At the rev-vdW-DF2 level, dissociation of adsorbed Si3H8 into SiH3SiHSiH3* and H* on Si-terminated NbSi2(10-12) bearing 7.8 CH3 per nm² (1.53 nm² cell) (remark: this method missed its lab check on clean surfaces' barriers; the surface itself rearranges; the layer rearranges into a higher form than its reference, and a lower one may exist; an adsorbed state may be short-lived; the barrier may be too high, as the path starts above the reactants' lowest state; may include a further rebuilding of the surface) shows an activation barrier for the back reaction starting from separately adsorbed products of 0.94 eV. According to rev-vdW-DF2, the reaction Si3H8* → SiH3SiHSiH3* + H* on Ni-terminated δ-Ni2Si(100) (axes b < a < c) precovered with 2.9 PF3 per nm² (1.05 nm² cell) (remark: this method missed its lab check on clean surfaces' barriers; the layer rearranges into a higher form than its reference, and a lower one may exist; an adsorbate has partly split) has an activation barrier for the back reaction starting from separately adsorbed products of 0.49 eV. According to r²SCAN+rVV10//rev-vdW-DF2, the elementary step AlH(CH3)2* → AlH(CH3)* + CH3* over the Al termination of Al3Ta(110) in the presence of preadsorbed tantalum (17.9 atoms/nm²) (1.4 nm² cell) (remark: the same calculation in rev-vdW-DF2 missed its lab check on clean surfaces' barriers; an adsorbed state may be short-lived; the barrier may be too high, as the path starts above the reactants' lowest state; further bonds break past the saddle) has an activation barrier for the back reaction starting from separately adsorbed products of 0.98 eV. At the RPBE//rev-vdW-DF2 level, the decomposition of surface-bound CH3CH2OH to surface-bound CH2CH2OH and H on Ru(0001) with 5.9 coadsorbed CH3 per nm² (1.02 nm² cell) shows an activation barrier for the back reaction starting from separately adsorbed products of 0.96 eV and a saddle-point energy with respect to the gaseous reactant of 1.51 eV. According to RPBE//rev-vdW-DF2, the reaction AlH(CH3)2* → AlH(CH3)* + CH3* on Al/Ni-terminated NiAl(110) precovered with 3.0 (EtCp) per nm² (1.64 nm² cell) (remark: an adsorbed state may be short-lived; the saddle has no imaginary mode on a rigid slab) has an activation barrier for the back reaction starting from separately adsorbed products of 0.76 eV. At the rev-vdW-DF2 level, the reaction SiH* → H* + Si* on Si-terminated Mo3Si(110) precovered with 14.8 Si per nm² (1.35 nm² cell) (remark: this method missed its lab check on clean surfaces' barriers; the surface itself rearranges; the layer has a lower arrangement that the search missed) shows an activation barrier for the back reaction starting from separately adsorbed products of 0.77 eV. At the rev-vdW-DF2 level, the dissociation step AlH(CH3)2(ad) → AlH(CH3)(ad) + CH3(ad) on Al/Sc-terminated Al3Sc(111) precovered with 10.3 × 10¹⁴ Sc atoms/cm² (1.16 nm² cell) (remark: this method missed its lab check on clean surfaces' barriers; an adsorbed state may be short-lived; the program warned about an electronic state; further bonds break past the saddle) shows an activation barrier for the back reaction starting from separately adsorbed products of 0.41 eV. According to r²SCAN+rVV10//rev-vdW-DF2, the reaction SiH2I2* → SiH2I* + I* on Si-terminated C54-TiSi2(111) precovered with 5.9 I per nm² (1.36 nm² cell) (remark: the same calculation in rev-vdW-DF2 missed its lab check on clean surfaces' barriers; the surface itself rearranges; the layer has a lower arrangement that the search missed) has an activation barrier for the back reaction starting from separately adsorbed products of 1.35 eV.